DFT results

compound, symmetry, case, method, remark, result
h-BN, "P6_3/mmc, no. 194", hafnium incorporated on the boron sublattice (Hf(B)), HSE06, -, "shortest Hf–N bond length, q = +1 1.93 angstrom; magnitude of the Hf displacement from its lattice site for defect charge +1 1.08 angstrom; shortest Hf–N bond length, q = 0 1.96 angstrom; magnitude of the Hf displacement from its lattice site for defect charge 0 1.15 angstrom; shortest Hf–N bond length, q = -1 2.00 angstrom; magnitude of the Hf displacement from its lattice site for defect charge -1 1.23 angstrom"
wurtzite AlN, "P6_3mc, no. 186", hafnium incorporated on the aluminum sublattice (Hf(Al)), DD-RSH-CAM, -, "shortest Hf–N bond length, q = +1 2.03 angstrom; magnitude of the Hf displacement from its lattice site for defect charge +1 0.07 angstrom; shortest Hf–N bond length, q = 0 2.03 angstrom; magnitude of the Hf displacement from its lattice site for defect charge 0 0.16 angstrom; shortest Hf–N bond length, q = -1 2.11 angstrom; magnitude of the Hf displacement from its lattice site for defect charge -1 0.37 angstrom"
monoclinic Al3YN4, "Cm, no. 8", "hafnium incorporated on the aluminum sublattice (Hf(Al)), ordered alloy, Wyckoff position 2a, coordinated by 4 N at an average distance of 1.95 Å", DD-RSH-CAM, -, "shortest Hf–N bond length, q = +1 2.01 angstrom; magnitude of the Hf displacement from its lattice site for defect charge +1 0.16 angstrom; shortest Hf–N bond length, q = 0 2.05 angstrom; magnitude of the Hf displacement from its lattice site for defect charge 0 0.17 angstrom"
monoclinic ordered Ga0.125Al0.875N, "Cm, no. 8", "hafnium incorporated on the gallium sublattice (Hf(Ga)), alloy with an ordered atomic arrangement", DD-RSH-CAM, -, "shortest Hf–N bond length, q = +1 2.01 angstrom; magnitude of the Hf displacement from its lattice site for defect charge +1 0.06 angstrom; shortest Hf–N bond length, q = 0 2.03 angstrom; magnitude of the Hf displacement from its lattice site for defect charge 0 0.13 angstrom; shortest Hf–N bond length, q = -1 2.05 angstrom; magnitude of the Hf displacement from its lattice site for defect charge -1 0.28 angstrom"
monoclinic ordered Sc0.125Al0.875N, "Cm, no. 8", "hafnium incorporated on the aluminum sublattice (Hf(Al)), ordered alloy, Wyckoff position 2a, coordinated by 4 N at an average distance of 1.91 Å", r2SCAN, this charge state isn't settled, "shortest Hf–N bond length, q = 0 2.05 angstrom; magnitude of the Hf displacement from its lattice site for defect charge 0 0.19 angstrom"